one Ru atom coadsorbed with 0.25 monolayer of O on Cu(111) by r2SCAN+rVV10 (remark: the adatom is metastable, as it's lower once it enters or rearranges the surface; the added element's arrangement is assumed) -> distance to the nearest O atom (at its lowest site) 1.81 Å, height above the clean surface's outermost atom (at its lowest site) 0.73 Å, Bader charge (at its lowest site) 1.41 e, magnitude of its Hirshfeld spin moment (at its lowest site) 1.05 μB
a single W adatom on bare MgO(100) by r2SCAN+rVV10 -> distance to the nearest O atom (at the easiest hop's saddle) 2.87 Å, height above the clean surface's outermost atom (at the easiest hop's saddle) 2.50 Å, Bader charge (at the easiest hop's saddle) -0.07 e, magnitude of its Hirshfeld spin moment (at the easiest hop's saddle) 5.44 μB
a single Si adatom on TiN(111), with a full layer of O in the places of the next N by r2SCAN+rVV10 (remark: an idealized termination) -> distance to the nearest O atom (at the easiest hop's saddle) 1.76 Å, height above the clean surface's outermost atom (at the easiest hop's saddle) 1.33 Å, Bader charge (at the easiest hop's saddle) 1.68 e, magnitude of its Hirshfeld spin moment (at the easiest hop's saddle) 0.00 μB
single Cu atom adsorbed on the bare (-111) surface of monoclinic HfO2 by r2SCAN+rVV10 -> distance to the nearest O atom (at its lowest site) 1.89 Å, height above the clean surface's outermost atom (at its lowest site) 0.85 Å, Bader charge (at its lowest site) 0.09 e, magnitude of its Hirshfeld spin moment (at its lowest site) 0.59 μB
one Cu atom coadsorbed with 0.25 monolayer of O on Ir(111) by r2SCAN+rVV10 (remark: the added element's arrangement is assumed) -> distance to the nearest O atom (at the easiest hop's saddle) 2.11 Å, height above the clean surface's outermost atom (at the easiest hop's saddle) 0.77 Å, Bader charge (at the easiest hop's saddle) 0.49 e, magnitude of its Hirshfeld spin moment (at the easiest hop's saddle) 0.00 μB
one Ru atom coadsorbed with 0.25 monolayer of O on Co(0001) by RPBE (remark: functionals disagree on its spin; the added element's arrangement is assumed) -> distance to the nearest O atom (at its lowest site) 1.98 Å, height above the clean surface's outermost atom (at its lowest site) 0.60 Å, Bader charge (at its lowest site) 0.51 e, magnitude of its Hirshfeld spin moment (at its lowest site) 1.50 μB